aqueous Nb-O scission with HF as the etching species (NbO(OH)2-ONbO(OH)2 cluster for Nb2O5), 3 extra explicit H2O, [etchant] = 1 M, incoming ligand coordinates to the metal first
functional: ωB97M-V/SMD//B3LYP-D4
remark: this method missed its lab check; includes the metal's uptake of water; the metal may hold too few waters; forms with a further bridge, which can be much lower, were left out
Gibbs energy of the reactant complex relative to the separated reactants (25 °C): 13.6 kJ/mol
Gibbs energy of the first transition state relative to the separated reactants (Nb-F forms and 2 H transfers, 25 °C): 24.6 kJ/mol
Gibbs energy of the intermediate relative to the separated reactants (with the bond whole and a new group other than water on the metal, 25 °C): -43.4 kJ/mol
Gibbs energy of the product complex relative to the separated reactants (25 °C): -17.9 kJ/mol

polar o-ZrO2 with 6.25% of the cations replaced by Sn, zero stress, single Zr30Sn2O64 SQS, single domain, axis 1 ∥ long axis, axis 3 ∥ P (fluorite reference)
functional: r²SCAN
remark: not checked against measurements
piezoelectric constant e33: -2.02 C/m²
piezoelectric constant e31: -2.94 C/m²
piezoelectric constant e32: -2.27 C/m²
piezoelectric constant e15: -0.44 C/m²
piezoelectric constant e24: 0.61 C/m²

Al3Li [#221], Al_Li defect
functional: r²SCAN
relaxation volume (108-site supercell): 0.8 Å³
Bader charge of the antisite Al atom: 0.16 e

wz-GaN:Zn,Ti with 8.33% Zn and 8.33% Ti as percentages of all cation sites, (0001) layer biaxially strained by +2%, one Ga40Zn4Ti4N48 quasirandom cell, no configurational averaging
functional: GGA-PBEsol
remark: not checked against measurements
longitudinal sound speed along c at open circuit: 7.36 km/s

gas-phase reaction Hf(OMe)4(NHMe2) → Hf(OMe)4 + HNMe2
functional: a collision-limit estimate on r2SCAN-D4//PBE0-D3(BJ)
remark: not checked against measurements
log10 of an upper bound on the high-pressure rate constant in s⁻¹ (200 °C): 9.8
log10 of an upper bound on the high-pressure rate constant in s⁻¹ (300 °C): 11.2
log10 of an upper bound on the high-pressure rate constant in s⁻¹ (400 °C): 12.1

OH⁻ + SiF fragmentation channel of gas-phase SiF(OH)⁻
functional: ωB97M-V//ωB97X-D3(BJ)
remark: not checked against measurements; more diffuse functions might bind the anion more; the ion is at best metastable
dissociation energy at 0 K: 3.70 eV

(111) face of bare iridium, ordered monolayer of the carboxylic acid C19H38O2 (R-COOH → RCOO* + ½ H2, R = octadecyl), grafting density 5.24 molecules/nm², 1 per simulation cell
functional: BEEF-vdW on rev-vdW-DF2 geometries
remark: this kind of calculation missed its lab check; such changes were mostly too negative
change in work function on coating: -2.22 eV

gaseous PF2Br, name: bromodifluorophosphine
functional: PBE0-D3(BJ)//ωB97X-D3(BJ)
vertical ionization energy: 10.78 eV

aqueous SiH-H on an edge of a ten-atom cage cut from silicon and capped with H, as on a (100) face, dash indicates the target bond, before onset of attack
functional: ωB97M-V/SMD//B3LYP-D4
Si-H Wiberg bond order (bond to the leaving group): 0.96
intrinsic atomic orbital charge on the central Si: 0.24 e
intrinsic atomic orbital charge on the leaving H: -0.10 e
HOMO energy: -9.508 eV
LUMO energy (may be a diffuse state): 0.382 eV

Au_ad on the Se-terminated surface of free-standing monolayer WSSe (Janus 2H)
functional: r2SCAN+rVV10
remark: not checked against measurements
formation energy when neutral (from fcc Au): 2.89 eV

gas-phase dissociative ionization e⁻ + Si(O)Me2 → SiMe2⁺ + O + 2 e⁻
functional: ωB97M-V//ωB97X-D3(BJ)
remark: not checked against measurements
thermochemical threshold energy at 0 K: 14.27 eV

β-Si3N4 (0001) facet functionalized with NH2 at 6.0/nm² and NH at 6.0/nm², C atom (in a molecule with no bond to the surface; bonded to 2 O and C) of intact adsorbed acetic acid, 0.67 nm⁻² coverage
functional: r2SCAN ΔSCF on r2SCAN+rVV10 geometries
remark: not checked against measurements; less sure, as electrons probably drifted into a level that the hole pulls down
core-level C 1s binding-energy shift (relative to C bonded to 2 O and C in gaseous AcOH): -2.34 eV
final-state (screening) part of the C 1s shift (relative to C bonded to 2 O and C in gaseous AcOH): -1.30 eV

K_i in amorphous Si3N4, EF = Eg/2 above the VBM
functional: HSE06 on r2SCAN geometries
remark: not checked against measurements; a learned potential made the glass; the guest binds to a flaw of the glass in some cells
most stable charge state: 1 e

Mo substituting for Si at the coincidence interface of tetragonal MoSi2(110) with two sheets of graphene, one antisite atom every 0.71 nm², supercell of 4:13 surface cells, 13.9° in-plane rotation, 2.1% and 1.8% strain on the graphene side
functional: rev-vdW-DF2
remark: not checked against measurements; an idealized interface, with no sites tried inside the graphene; the antisite atom relaxes over 1 Å off that site
segregation energy from a substitutional site in bulk MoSi2 (negative if bound) (most stable site): -3.04 eV

the reactant complex of the gas-phase reaction HfI4 + HOSiH2OSiH2OH → Hf(OSiH2OSiH2OH)I3 + HI, singlet; path: proton relay through the neighboring OH; second reactant: a molecular model of a pair of neighbouring silanols; surface modeled: silica
functional: r2SCAN-D4//ωB97X-D3(BJ)
remark: not checked against measurements
enthalpy at 298 K relative to the separated reactants: -98.4 kJ/mol

gaseous GaCl2(NHtBu)⁻, doublet, anion of: (tert-butylamido)dichlorogallium
functional: ωB97X-D3(BJ)
highest Hirshfeld spin population on one Cl atom: 0.11
Hirshfeld spin population on the tert-butylamido ligand: 0.11